Computed values

At the DFT (r2SCAN) level, a (11-20)-oriented Ag5Cu2 surface (R-3m) (4.2 Å thick) shows an E_surf of 1.15 J/m^2.
According to r2SCAN+SOC, a (1 1 0)-oriented Mg3La4Ge surface (P4/mmm) (13.9 Å thick) (remark: doubtful: it includes the strain energy of another functional's geometry) has an E_surf of 0.81 J/m^2.